Calculated properties

With LAK, we obtain for HfMoCN (space group No. 156) an electronic DOS in a window of about ±0.2 eV centered on the Fermi energy of 0.348 states/eV per atom and a mean Fermi velocity ⟨v<sub>F</sub>⟩ of 3.934 10⁵ m/s.

With LDA, we obtain for CrIr<sub>3</sub> (space group No. 221) a cell volume per atom of 13.2 Å^3/atom.